Computed values

| Compound | Method | Remark | Result |
|---|---|---|---|
| F-43m GaSb(110) on P21/m ZrSe3(001) | r²SCAN+rVV10 with HSE06 band edges | - | barrier height for holes going from GaSb to ZrSe₃ 0.556 eV; barrier height for electrons going from ZrSe₃ to GaSb 0.224 eV |
| rhombohedral ScAlCO(011̄2)/hexagonal WSe₂(0001) stack | r²SCAN+rVV10 with HSE06 band edges | - | barrier height for holes going from ScAlCO to WSe₂ 1.16 eV; barrier height for electrons going from WSe₂ to ScAlCO 0.909 eV |
| trigonal SiO₂(101̄0)/tetragonal ScPO₄(110) stack | r²SCAN+rVV10 with HSE06 band edges | - | barrier height for holes going from SiO₂ to ScPO₄ 0.511 eV; barrier height for electrons going from ScPO₄ to SiO₂ 1.67 eV |
| SiC(110) [F4̄3m]/tetragonal CuGaS₂(110) stack | r²SCAN+rVV10 with HSE06 band edges | - | barrier height for holes going from SiC to CuGaS₂ -0.366 eV; barrier height for electrons going from CuGaS₂ to SiC -0.326 eV |
| antiperovskite K₃OI(110)/pyrochlore La₂Zr₂O₇(110) stack | r²SCAN+rVV10 with HSE06 band edges | - | barrier height for holes going from K₃OI to La₂Zr₂O₇ 3.00 eV; barrier height for electrons going from La₂Zr₂O₇ to K₃OI -0.193 eV |
| orthorhombic Si₂N₂O(110)/rhombohedral LaAlO₃(0001) stack | r²SCAN+rVV10 with HSE06 band edges | - | barrier height for holes going from Si₂N₂O to LaAlO₃ 2.05 eV; barrier height for electrons going from LaAlO₃ to Si₂N₂O 3.46 eV |
| orthorhombic ThSe₂(100)/cubic InP(110) stack | r²SCAN+rVV10 with HSE06 band edges | - | barrier height for holes going from ThSe₂ to InP -0.0826 eV; barrier height for electrons going from InP to ThSe₂ -0.414 eV |
| I-42m Cu2HgGeS4(001) on F-43m GaAs(100) | r²SCAN+rVV10 with HSE06 band edges | - | barrier height for holes going from Cu₂HgGeS₄ to GaAs -1.12 eV; barrier height for electrons going from GaAs to Cu₂HgGeS₄ -1.34 eV |
| R-3 CaSnO3(01-12) on Pnma SrSnO3(010) | r²SCAN+rVV10 with HSE06 band edges | - | barrier height for holes going from CaSnO₃ to SrSnO₃ -0.579 eV; barrier height for electrons going from SrSnO₃ to CaSnO₃ 0.651 eV |
| tetragonal RuIn₃(101)/orthorhombic P₂O₅(100) stack | r²SCAN+rVV10 with HSE06 band edges | - | barrier height for holes going from RuIn₃ to P₂O₅ 6.46 eV; barrier height for electrons going from P₂O₅ to RuIn₃ -0.583 eV |
| tetragonal BiOF(001)/cubic InP(100) stack | r²SCAN+rVV10 with HSE06 band edges | - | barrier height for holes going from BiOF to InP -3.06 eV; barrier height for electrons going from InP to BiOF -0.240 eV |
| scheelite CaWO₄(001)/cubic Cu₃NbS₄(100) stack | r²SCAN+rVV10 with HSE06 band edges | - | barrier height for holes going from CaWO₄ to Cu₃NbS₄ -2.63 eV; barrier height for electrons going from Cu₃NbS₄ to CaWO₄ 0.371 eV |
| cubic BeS(110)/tetragonal SnO₂(101) stack, fit 3 | r²SCAN+rVV10 with HSE06 band edges | - | barrier height for holes going from BeS to SnO₂ 1.46 eV; barrier height for electrons going from SnO₂ to BeS 2.69 eV |
| tetragonal CuInSe₂(101)/zircon-type ZrSiO₄(100) stack | r²SCAN+rVV10 with HSE06 band edges | - | barrier height for holes going from CuInSe₂ to ZrSiO₄ 3.58 eV; barrier height for electrons going from ZrSiO₄ to CuInSe₂ -2.17 eV |
| triclinic HfZrO₄(101) [baddeleyite (-101)]/tetragonal KAgO(110) stack | r²SCAN+rVV10 with HSE06 band edges | - | barrier height for holes going from HfZrO₄ to KAgO -0.247 eV; barrier height for electrons going from KAgO to HfZrO₄ 2.16 eV |
| tetragonal AlInAs₂(100) [zincblende (110)]/tetragonal MgF₂(110) stack | r²SCAN+rVV10 with HSE06 band edges | - | barrier height for holes going from AlInAs₂ to MgF₂ 6.23 eV; barrier height for electrons going from MgF₂ to AlInAs₂ -2.01 eV |
| trigonal CaCd₂Sb₂(0001)/monoclinic VS₄(111̄) stack | r²SCAN+rVV10 with HSE06 band edges | - | barrier height for holes going from CaCd₂Sb₂ to VS₄ 1.51 eV; barrier height for electrons going from VS₄ to CaCd₂Sb₂ 0.530 eV |
| Immm CsS(011) on Pnma SrY2O4(100) | r²SCAN+rVV10 with HSE06 band edges | - | barrier height for holes going from CsS to SrY₂O₄ 1.37 eV; barrier height for electrons going from SrY₂O₄ to CsS -1.23 eV |
| cubic NaCl(100)/rhombohedral RbHoS₂(101̄1) stack | r²SCAN+rVV10 with HSE06 band edges | 4f levels left out | barrier height for holes going from NaCl to RbHoS₂ -2.29 eV; barrier height for electrons going from RbHoS₂ to NaCl 1.24 eV |
| R-3m Cs2O(10-14) on Fd-3m Si(110), fit 4 | r²SCAN+rVV10 with HSE06 band edges | - | barrier height for holes going from Cs₂O to Si -0.274 eV; barrier height for electrons going from Si to Cs₂O 0.877 eV |
| trigonal ZrSe₂(0001)/monoclinic BiVO₄(110) stack | r²SCAN+rVV10 with HSE06 band edges | - | barrier height for holes going from ZrSe₂ to BiVO₄ 0.587 eV; barrier height for electrons going from BiVO₄ to ZrSe₂ -1.71 eV |
| I4/mmm Rb2HgO2(001) on Pm-3m BaSnO3(100), fit 2 | r²SCAN+rVV10 with HSE06 band edges | - | barrier height for holes going from Rb₂HgO₂ to BaSnO₃ 1.08 eV; barrier height for electrons going from BaSnO₃ to Rb₂HgO₂ 1.89 eV |
| orthorhombic RuP₂(001)/hexagonal MoSe₂(0001) stack, fit 2 | r²SCAN+rVV10 with HSE06 band edges | - | barrier height for holes going from RuP₂ to MoSe₂ 0.266 eV; barrier height for electrons going from MoSe₂ to RuP₂ -0.0895 eV |
| cubic SiGe(110)/fluorite ThO₂(110) stack | r²SCAN+rVV10 with HSE06 band edges | - | barrier height for holes going from SiGe to ThO₂ 4.19 eV; barrier height for electrons going from ThO₂ to SiGe -0.833 eV |